Simulation summary

α-Al2O3, C(O)–C(O) pair, charge +2, atom: C with 1 C at 1.25 Å and 3 Al at 2.01 to 2.13 Å, part of the defect by HSE06 ΔSCF on r2SCAN geometries (remark: such values missed their lab check) → C 1s BE shift referenced to the carbon-on-aluminum defect with charge +1 -7.17 eV